DFT results

G0W0 from r2SCAN run on monoclinic Cs5Bi2Sb2 [C2/m, monoclinic] finished: lifetime of electrons at 2 eV by G0W0 = 2.8 fs, inelastic mean free path of electrons at 2 eV by G0W0 = 0.75 nm, inelastic mean free path of electrons at 5 eV by G0W0 = 0.6 nm, lifetime of holes at 2 eV by G0W0 = 1.1 fs, inelastic mean free path of holes at 2 eV by G0W0 = 0.1 nm
G0W0 from r2SCAN run on cubic AuPb3 [Pm-3m, cubic] finished: lifetime of electrons at 2 eV by G0W0 = 9.9 fs, inelastic mean free path of electrons at 2 eV by G0W0 = 9.2 nm, inelastic mean free path of electrons at 5 eV by G0W0 = 1.95 nm, lifetime of holes at 2 eV by G0W0 = 10.7 fs, inelastic mean free path of holes at 2 eV by G0W0 = 9.7 nm
G0W0 from r2SCAN run on In4GeBi2Te [I-42m] (remark: a lower bound) finished: lifetime of electrons at 2 eV by G0W0 = 32.9 fs, inelastic mean free path of electrons at 2 eV by G0W0 = 15.1 nm
G0W0 from r2SCAN run on orthorhombic TiTa3 [Immm, orthorhombic], start: r²SCAN finished: lifetime of electrons at 2 eV by G0W0 = 4.3 fs, inelastic mean free path of electrons at 2 eV by G0W0 = 2.6 nm, lifetime of holes at 2 eV by G0W0 = 2.3 fs, inelastic mean free path of holes at 2 eV by G0W0 = 1.0 nm, inelastic mean free path of electrons at 5 eV by G0W0 = 0.5 nm
G0W0 from r2SCAN run on orthorhombic TiMoB [Cmcm, orthorhombic] finished: lifetime of electrons at 2 eV by G0W0 = 10.8 fs, inelastic mean free path of electrons at 2 eV by G0W0 = 4.4 nm, inelastic mean free path of electrons at 5 eV by G0W0 = 0.7 nm, lifetime of holes at 2 eV by G0W0 = 6.2 fs, inelastic mean free path of holes at 2 eV by G0W0 = 1.5 nm
G0W0 from r2SCAN run on cubic Li2AgIn [F-43m, cubic] finished: lifetime of electrons at 2 eV by G0W0 = 4.5 fs, inelastic mean free path of electrons at 2 eV by G0W0 = 5.0 nm, inelastic mean free path of electrons at 5 eV by G0W0 = 2.26 nm, lifetime of holes at 2 eV by G0W0 = 3.9 fs, inelastic mean free path of holes at 2 eV by G0W0 = 3.3 nm
G0W0 from r2SCAN run on monoclinic Pd5Se4 [P2_1/c, monoclinic] finished: lifetime of electrons at 2 eV by G0W0 = 3.4 fs, inelastic mean free path of electrons at 2 eV by G0W0 = 0.9 nm, inelastic mean free path of electrons at 5 eV by G0W0 = 0.8 nm, lifetime of holes at 2 eV by G0W0 = 5.6 fs, inelastic mean free path of holes at 2 eV by G0W0 = 0.6 nm
G0W0 from r2SCAN run on monoclinic Sc3Se2S2 [C2/m, monoclinic] finished: lifetime of electrons at 2 eV by G0W0 = 1.9 fs, inelastic mean free path of electrons at 2 eV by G0W0 = 0.3 nm, inelastic mean free path of electrons at 5 eV by G0W0 = 0.9 nm, lifetime of holes at 2 eV by G0W0 = 19.7 fs, inelastic mean free path of holes at 2 eV by G0W0 = 5.5 nm
G0W0 from r2SCAN run on monoclinic TaVSi4 [P2, monoclinic] finished: lifetime of electrons at 2 eV by G0W0 = 8.5 fs, inelastic mean free path of electrons at 2 eV by G0W0 = 1.5 nm, inelastic mean free path of electrons at 5 eV by G0W0 = 0.8 nm, lifetime of holes at 2 eV by G0W0 = 9.6 fs, inelastic mean free path of holes at 2 eV by G0W0 = 2.3 nm
G0W0 from r2SCAN run on tetragonal LaZrPd6 [P4/mmm, tetragonal] finished: lifetime of electrons at 2 eV by G0W0 = 18.3 fs, inelastic mean free path of electrons at 2 eV by G0W0 = 3.9 nm, inelastic mean free path of electrons at 5 eV by G0W0 = 1.4 nm, lifetime of holes at 2 eV by G0W0 = 20.8 fs, inelastic mean free path of holes at 2 eV by G0W0 = 5.2 nm
G0W0 from r2SCAN run on Nb2InB [P63/mmc] finished: lifetime of electrons at 2 eV by G0W0 = 8.6 fs, inelastic mean free path of electrons at 2 eV by G0W0 = 3.6 nm, inelastic mean free path of electrons at 5 eV by G0W0 = 1.0 nm, lifetime of holes at 2 eV by G0W0 = 8.6 fs, inelastic mean free path of holes at 2 eV by G0W0 = 2.4 nm
G0W0 from r2SCAN run on Y2InN [P63/mmc] finished: lifetime of electrons at 2 eV by G0W0 = 4.4 fs, inelastic mean free path of electrons at 2 eV by G0W0 = 2.5 nm, inelastic mean free path of electrons at 5 eV by G0W0 = 0.6 nm, lifetime of holes at 2 eV by G0W0 = 2.5 fs, inelastic mean free path of holes at 2 eV by G0W0 = 1.3 nm
G0W0 from r2SCAN run on Nb2AlC MAX phase finished: lifetime of electrons at 2 eV by G0W0 = 8.3 fs, inelastic mean free path of electrons at 2 eV by G0W0 = 3.1 nm, inelastic mean free path of electrons at 5 eV by G0W0 = 0.8 nm, lifetime of holes at 2 eV by G0W0 = 9.0 fs, inelastic mean free path of holes at 2 eV by G0W0 = 2.7 nm
G0W0 from r2SCAN run on Hf3Rh [I-42m] finished: lifetime of electrons at 2 eV by G0W0 = 4.2 fs, inelastic mean free path of electrons at 2 eV by G0W0 = 0.5 nm, inelastic mean free path of electrons at 5 eV by G0W0 = 0.2 nm, lifetime of holes at 2 eV by G0W0 = 2.9 fs, inelastic mean free path of holes at 2 eV by G0W0 = 0.7 nm
G0W0 from r2SCAN run on rhombohedral Sr3Pd2 [R-3, rhombohedral] finished: lifetime of electrons at 2 eV by G0W0 = 4.4 fs, inelastic mean free path of electrons at 2 eV by G0W0 = 0.7 nm, inelastic mean free path of electrons at 5 eV by G0W0 = 0.3 nm, lifetime of holes at 2 eV by G0W0 = 11.2 fs, inelastic mean free path of holes at 2 eV by G0W0 = 0.7 nm
G0W0 from r2SCAN run on YHf3N4 [R-3m], start: r²SCAN finished: lifetime of electrons at 2 eV by G0W0 = 6.8 fs, inelastic mean free path of electrons at 2 eV by G0W0 = 6.3 nm, lifetime of holes at 2 eV by G0W0 = 6.2 fs, inelastic mean free path of holes at 2 eV by G0W0 = 5.2 nm, inelastic mean free path of electrons at 5 eV by G0W0 = 1.1 nm